Calculated properties

SiO<sub>2</sub>(101) (α-cristobalite) with a surface hydroxyl density of 4.9 nm⁻² in the form of single silanols, etch step H(g) → H (on its neighbour O), with none of the surface's bonds parted, though O-Si is stretched to 2.3 Å (the first reaction of H• near the Si-O back bond of (*O)2(*S)SiF; S in place of one of the site's O neighbours), 1.63 nm² cell
functional: transition-state theory on HSE06-D3(BJ)//r2SCAN+rVV10
remark: this method missed its lab check on barriers; another bond may react more easily; semilocal DFT tends to lower or remove radicals' barriers
base-10 logarithm of the forward rate per unoccupied site in s⁻¹, from the gas at 1 Torr, 25 °C: -22.6
base-10 logarithm of the forward rate per unoccupied site in s⁻¹, from the gas at 1 Torr, 250 °C: -10.8
base-10 logarithm of the forward rate per unoccupied site in s⁻¹, from the gas at 1 Torr, 600 °C: -4.4

Si(100)(2×1) with two Br atoms per dimer (one on each Si), etch step (*Si)2(*SiBr)SiBr + MeOH(g) → (*Si)2(*SiBr)Si(OCH3) + HBr(g) (MeOH replacing Br), 1.18 nm² cell
functional: transition-state theory on HSE06-D3(BJ)//r2SCAN+rVV10
remark: r2SCAN+rVV10 missed its lab check on barriers; this method's largest rise lies between other states
log10 of the forward rate per vacant site (s⁻¹) from the gas at a reactant partial pressure of 1 Torr and 25 °C: -11.5
log10 of the forward rate per vacant site (s⁻¹) from the gas at a reactant partial pressure of 1 Torr and 250 °C: -6.4
log10 of the forward rate per vacant site (s⁻¹) from the gas at a reactant partial pressure of 1 Torr and 600 °C: -3.5
decadic logarithm of the barrier-crossing rate constant in s⁻¹ from the adsorbed state at 25 °C: -5.2
decadic logarithm of the barrier-crossing rate constant in s⁻¹ from the adsorbed state at 250 °C: 1.2

Ge(100)-(2×1) saturated with coadsorbed OH and H (one of each per dimer, OH in a same-side arrangement along the row), etch step (*Ge)2(*GeH)Ge(OH) + H2O(g) → (*Ge)(*GeH)Ge(OH)2 + *GeH (H2O breaking the Ge-Ge back bond), at the Ge that starts bonded to O at 1.80, Ge at 2.44, Ge at 2.45 and Ge at 2.52 Å, whose 2.45 Å bond breaks, 1.28 nm² cell
functional: transition-state theory on rev-vdW-DF2//r2SCAN+rVV10
remark: r2SCAN+rVV10 missed its lab check on barriers
log10 of the forward rate per vacant site (s⁻¹) from the gas at a reactant partial pressure of 1 Torr and 250 °C: -5.8
log10 of the forward rate per vacant site (s⁻¹) from the gas at a reactant partial pressure of 1 Torr and 600 °C: -2.5
decadic logarithm of the barrier-crossing rate constant in s⁻¹ from the adsorbed state at 25 °C: -12.2
decadic logarithm of the barrier-crossing rate constant in s⁻¹ from the adsorbed state at 250 °C: -1.7
decadic logarithm of the barrier-crossing rate constant in s⁻¹ from the adsorbed state at 600 °C: 3.9

β-Si<sub>3</sub>N<sub>4</sub>(0001) at surface densities of 6.0 F nm⁻² and 6.0 NH nm⁻², etch step (*N)2(*NH)SiF + HF(g) → (*N)(*NH)SiF2 + *NH (HF breaking the Si-N back bond (to *N)), 1.50 nm² cell
functional: transition-state theory on RPBE//r2SCAN+rVV10
remark: r2SCAN+rVV10 missed its lab check on barriers
log10 of the forward rate per vacant site (s⁻¹) from the gas at a reactant partial pressure of 1 Torr and 25 °C: -20.5
log10 of the forward rate per vacant site (s⁻¹) from the gas at a reactant partial pressure of 1 Torr and 250 °C: -10.8
log10 of the forward rate per vacant site (s⁻¹) from the gas at a reactant partial pressure of 1 Torr and 600 °C: -5.6